Cs2MnBr5 (P4/mmm, no. 123)
functional: HSE
calculated smallest direct gap: 1.62 eV